the reaction Ru(EtCp)2* + O* → Ru(cyclo[C(CHCH3)CHCHCHCH])(EtCp)* + OH* on Ru(0001) precovered with 7.5 O per nm² (in-plane cell area 1.59 nm²) was studied in rev-vdW-DF2, where its C-H distance in the transition state (breaking bond) equals 2.37 Å, its H-O distance in the transition state (forming bond) equals 0.98 Å, its magnitude of the transition state's imaginary frequency (rigid slab) equals 103 cm-1, its net Bader charge on the adsorbate in the transition state equals -0.09 e and its zero-point correction to the forward barrier equals -0.10 eV.